amorphous Si3N4 surface with 4.3 NH2 nm⁻² and 4.3 NH nm⁻², reaction N-[C4H8O]* + RuCp2 → N-Ru(C5H5)* + [C4H8O]C5H5* (RuCp2 = bis(cyclopentadienyl)ruthenium) at a full inhibitor layer of butanal (bound by butanal → C4H8O*; 0.9 per nm²), 1.16 nm² surface unit cell, gas-phase pressure of 10 Pa by transition-state theory on HSE06-D3(BJ)//r2SCAN+rVV10 (remark: not checked against measurements; a higher saddle may lie on the way; from a constrained structure, not a true saddle; its edge-sharing tetrahedra may be unusually reactive; one patch of a glass that a learned potential made; the product can fall back, so it assumes a further step that takes 1 s; the slab has a lower form; with estimated vibrations) → log10 of the net rate per site in s⁻¹ at 150 °C, for this reaction in the absence of competing ones -42.1, log10 of the net rate per site in s⁻¹ at 250 °C, for this reaction in the absence of competing ones -34.2, log10 of the net rate per site in s⁻¹ at 350 °C, for this reaction in the absence of competing ones -29.4
non-defect Ga-O bond near the interface of a-InGa3Zn2O8 covered by a-HfO2, 1.6 Å into the amorphous InGa3Zn2O8 from interface 2, total charge 0, reaction: Ga-O + H2O → Ga-OH + H-O by r2SCAN+rVV10 (remark: one path at one site in one model; not checked against measurements) → ETS − EIS 2.29 eV, backward barrier 2.14 eV, reaction energy 0.14 eV
H2SO4-assisted Si(NH2)3-NH2 + H2O reaction (aqueous Si–N cleavage, silicon nitride cluster model), 3 extra explicit H2O, [preassociated etchant] = 1 M, associative mechanism by ωB97M-V/C-PCM//B3LYP-D4 (remark: this method missed its lab check) → Gibbs free energy of the reactant complex relative to the separated reactants at 25 °C -39.8 kJ/mol, first transition-state free energy referenced to the reactants at infinite separation (silicon–oxygen bond formation, 25 °C) -34.4 kJ/mol, Gibbs energy change from the separated reactants to the first intermediate (adduct) at 25 °C -64.8 kJ/mol, Gibbs free energy of the second intermediate (adduct) relative to the separated reactants at 25 °C -100.4 kJ/mol, relative free energy of TS3 (2 H transfers, 25 °C, isolated reactants = 0) -82.4 kJ/mol, ΔG(separated reactants → adduct IM3) at 25 °C -111.1 kJ/mol
MnP-type RhSi(011) (axes b < a < c), Si-terminated, with an atomic I adlayer, slab cell with a surface area of 1.58 nm² by r2SCAN+rVV10//rev-vdW-DF2 (remark: not checked against measurements) → adsorbate formation energy averaged over the layer, 0.6 nm⁻², with the chemical potential set by I2(g) -1.55 eV, adsorbate formation energy averaged over the layer, 2.5 nm⁻², with the chemical potential set by I2(g) -1.59 eV, adsorbate formation energy averaged over the layer, 3.8 nm⁻², with the chemical potential set by I2(g) -1.61 eV, adsorbate formation energy averaged over the layer, 5.1 nm⁻², with the chemical potential set by I2(g) -1.59 eV, adsorbate formation energy averaged over the layer, 6.3 nm⁻², with the chemical potential set by I2(g) -1.52 eV, adsorbate formation energy averaged over the layer, 7.6 nm⁻², with the chemical potential set by I2(g) -1.45 eV
NH3 + Cl → NH2 + HCl reaction with all species adsorbed on W(110) by harmonic transition-state theory on optB88-vdW//rev-vdW-DF2 (remark: the same calculation in rev-vdW-DF2 missed its lab check on barriers; only an estimate, as no saddle converged) → log10 k_fwd (s⁻¹ per site, unit coverages) at 200 °C -4.7, log10 k_fwd (s⁻¹ per site, unit coverages) at 300 °C -1.7, log10 k_fwd (s⁻¹ per site, unit coverages) at 400 °C 0.3, log10(k_rev/s⁻¹) at 300 °C, per site at unit coverages 9.6
loss of OH from gas-phase CrO2(OH)2⁺ to form CrO2(OH)⁺ by ωB97M-V//ωB97X-D3(BJ) (remark: not checked against measurements; the double hybrid and the other functionals disagree) → ΔE_diss(0 K) 2.52 eV
hydroxylated m-HfO2 (001) surface, bridging OH density 7.6 nm⁻², etch step *Hf + *OH + HCl(g) → *Hf-Cl + H2O(g) (HCl turning OH into H2O), 1.06 nm² slab cell by rev-vdW-DF2//r2SCAN+rVV10 (remark: not checked against measurements) → adsorption energy of the unreacted molecule (negative = exothermic) -0.34 eV, E_rxn, isolated reactants to isolated products 0.08 eV
TiN(001)/a-Ta2O5/TiN(001) stack with 5.2 extra O atoms per nm², Ta atom (bonded to 7 O at 1.90 to 2.21 Å; 5.4 Å into the amorphous Ta2O5 from the electrode's outer plane) in a stack by DFT-r2SCAN (remark: one small model of the interface) → Bader atomic charge QB(Ta) in the electronic ground state 3.05 e
splitting of RuO(OH)* into co-products RuO* and OH* on the (10-15) face of ruthenium by rev-vdW-DF2 (remark: this method missed its lab check; the barrier may be too low, as DFT didn't follow the whole path) → barrier height from the adsorbed reactant to the transition state 0.29 eV
gaseous Rh(SiH3)(CO)4⁺, doublet, cation of: tetracarbonyl(silyl)rhodium by ωB97X-D3(BJ) → Rh–Si distance 2.428 Å, shortest central atom–ligand distance d(Rh–C) 1.990 Å, longest Rh(center)–C(ligand) distance 2.109 Å, minimum bond angle θ(C–Rh–C) 96 degrees, widest C–Rh–C angle 160 degrees, smallest C–Rh–Si bond angle 82 degrees
reaction of Sn(OH)3(OGa(OH)2(H2O)) with H2O in water to yield Ga(OH)3(H2O) and Sn(OH)4, purely implicit solvation in pure water, undissociated molecules at 1 M by LC-ωPBE-D3(BJ)/SMD//B3LYP-D4 (remark: checked against only a few measurements) → reaction free energy at 25 °C -0.8 kJ/mol
one added water molecule (whole or as two hydroxyls) in amorphous In-Zn oxide (In:Zn = 1:3) by HSE06 (relaxed in HSE06) (remark: a learned potential made the glass; not checked against measurements, and a related check on crystals missed; the sites that gave a value needn't be typical) → standard deviation over sites beside voids of the energy as two hydroxyls less that as the whole molecule 0.23 eV
Sc_Al–O_N complex at the 180° domain wall lying in the (21-30) plane of wurtzite AlN, IDB*-type boundary kinked every 2½ cells, advancing by displacement of its kinks, defect in the +1 charge state occupying (0.333, 0.667, 0) and (-0.333, 0.333, 0) of the non-polar parent structure's cell, 123 Å² of wall per defect by HSE06 on r2SCAN+rVV10 geometries (remark: not checked against measurements; uncorrected for its images' field, which can attract the wall) → Eb to the domain wall (positive if attractive) 0.211 eV, unsigned energy difference of the defect between the two domains 0.000 eV
8-cation-layer free-standing (100) slab of α-PbO2-structured SnO2 (Pbcn), orientation given in the axes of a 4.7 × 5.7 × 5.2 Å cell, both faces clean by one-shot HSE06 on r2SCAN+rVV10 orbitals and geometries (remark: not checked against measurements; a one-shot gap may be too wide; the k-mesh can miss a band edge) → electron affinity averaged over both surfaces 6.44 eV, calculated electronic band gap (counting any surface states) 2.69 eV
Ce-doped t-Hf0.5Zr0.5O2 (P42/nmc, 6.25% Ce on cation sites), coherent with the (111) plane of the polar phase at 0% biaxial strain, in its own most stable orientation, one SQS supercell (Hf15Zr15Ce2O64) by DFT (LDA) (remark: not checked against measurements) → ε∞ (mean) 5.57
Gd-doped polar orthorhombic ZrO2 (Pca2₁) with Gd on 6.25% of cation sites and charge-compensating vacancies on 1.56% of O sites, (111) film, -1% biaxial strain, Zr30Gd2O63 SQS cell, single domain, axis 1 = long axis, axis 3 ∥ P (fluorite reference) by DFT (LDA) (remark: not checked against measurements; the polar phase is strongly distorted; functionals disagree widely) → effective piezoelectric coefficient d33,f of a clamped film along the film normal 1.01 pm/V